Simulation summary

1. orthorhombic CaSrNH [Imma]: DFT-r2SCAN (remark: doubtful) reciprocal of the direction-averaged inverse hole effective mass 3.168 mₑ
2. monoclinic Hg₂Cs₂Br₂I₃Cl [Pm]: DFT-r2SCAN (remark: doubtful) reciprocal of the direction-averaged inverse hole effective mass 1.940 mₑ
3. tetragonal Be₄LiNa₃Sb₄ [I4mm]: DFT-PBEsol reciprocal of the direction-averaged inverse hole effective mass 0.238 mₑ, shear modulus (VRH average) 18.13 GPa, Young's modulus E in the Hill approximation 46.04 GPa, maximum phonon frequency at Γ (simulation cell) 475.2 1/cm, ΔH_mix relative to NaBeSb (P4/nmm) and LiBeSb (P4/nmm) 9.965 meV/atom, Poisson's ratio νH in the Hill approximation 0.270
4. tetragonal Al₂InAs₂Sb [I-4m2]: DFT-r2SCAN reciprocal of the direction-averaged inverse hole effective mass 0.182 mₑ
5. rhombohedral zirconium diselenide [R-3m]: TASK reciprocal of the direction-averaged inverse hole effective mass 0.324 mₑ
6. orthorhombic ZnSn₃O₄ [Amm2], 2D form, thickness of 3 layers: DFT-r2SCAN reciprocal of the direction-averaged inverse hole effective mass 1.835 mₑ
7. Hf3S3Se2Te [R3]: r2SCAN+D3(BJ) reciprocal of the direction-averaged inverse hole effective mass 0.289 mₑ
8. K4AuCuAsP [Cm]: DFT-r2SCAN reciprocal of the direction-averaged inverse hole effective mass 1.732 mₑ, shear modulus (VRH average) 12.65 GPa, Young's modulus E in the Hill approximation 32.49 GPa, ΔH_mix relative to K₄AuCuAs₂ (C2/m) and K₄AuCuP₂ (C2/m) 0.307 meV/atom, Poisson's ratio νH in the Hill approximation 0.284, polycrystalline longitudinal sound velocity 3.269 km s⁻¹
9. CsLiCdTe2 [I-4m2]: mBEEF reciprocal of the direction-averaged inverse hole effective mass 0.574 mₑ
10. tetragonal TiInAgCu₂Se₄ [P-42m]: DFT-HSE06 reciprocal of the direction-averaged inverse hole effective mass 1.031 mₑ
11. Y2CdZnAs2O2 [P-4m2]: DFT-r2SCAN reciprocal of the direction-averaged inverse hole effective mass 0.386 mₑ
12. Ti2GeO6 [C2/c]: DFT (LDA) (remark: doubtful) reciprocal of the direction-averaged inverse hole effective mass 4.546 mₑ
13. rhombohedral Zr₄SO₃H₄Br₄ [R3m]: HSE06+D3 reciprocal of the direction-averaged inverse hole effective mass 1.742 mₑ, ΔH_mix relative to ZrSHBr (R3m) and ZrOHBr (R3m) 8.387 meV/atom
14. K2Cu2SiC3 [I4mm]: DFT-r2SCAN reciprocal of the direction-averaged inverse hole effective mass 0.990 mₑ, ΔH_mix relative to KCuC₂ (P4/mmm) and KCuSi₂ (P4/mmm) 146.0 meV/atom
15. monoclinic Zn₄SbPN₆ [Cm]: MS-B86bl reciprocal of the direction-averaged inverse hole effective mass 0.858 mₑ
16. Na4H4ClF7 [Cm]: DFT (LDA) (remark: doubtful) reciprocal of the direction-averaged inverse hole effective mass 5.532 mₑ